DFT results

An ordered monolayer of the phosphonic acid C12H27O3P (R-PO(OH)2 → RPO3H* + ½ H2, R = dodecyl) on clean aluminum (111) surface (packing density 3.63 molecules/nm², 1 per supercell) was studied in r2SCAN+rVV10 on rev-vdW-DF2 geometries (remark: not checked against measurements), where its bare-substrate work function equals 4.17 eV. Within BEEF-vdW on rev-vdW-DF2 geometries, an ordered monolayer of the sulfonic acid C6H6O3S (R-SO3H → RSO3* + ½ H2, R = phenyl) on bare Ir(111) (3.93 molecules per nm², 2 per cell) (remark: not checked against measurements) is found to have a bare-substrate work function of 5.71 eV.